DFT results

formula & symmetry & system & functional & lifetime of holes at 2 eV by G0W0 [fs] & inelastic mean free path of holes at 2 eV by G0W0 [nm] & inelastic mean free path of electrons at 5 eV by G0W0 [nm] \\
\hline
Ag3SeS2 & I-4m2, #119 & start: r²SCAN & G0W0 from r2SCAN & 1.3 & 0.6 & 2.6 \\